DFT results

1. amorphous SiO2 with 4.1 F per nm², etch step (*O)SiF3 + HCl(g) → *OH + SiClF3(g) (HCl breaking the last Si-O back bond; once the site has reacted with 2 HF), at the Si that starts bonded to F at 1.56, F at 1.57, F at 1.57 and O at 1.60 Å, whose 1.60 Å bond breaks, 1.45 nm² cell: transition-state theory on r²SCAN+rVV10 (remark: this method missed its lab check on barriers; one patch of a glass that a learned potential made; one site of one small amorphous model; the surface is metastable, as it has a lower form) log10 of the elementary-step rate per free surface site in s⁻¹ from the gas at p = 1 Torr and T = 25 °C -16.0, log10 of the elementary-step rate per free surface site in s⁻¹ from the gas at p = 1 Torr and T = 250 °C -8.3, log10 of the elementary-step rate per free surface site in s⁻¹ from the gas at p = 1 Torr and T = 600 °C -4.1, log₁₀ of the surface reaction rate constant k (s⁻¹) from the adsorbed state at 25 °C -9.7, log₁₀ of the surface reaction rate constant k (s⁻¹) from the adsorbed state at 250 °C -0.5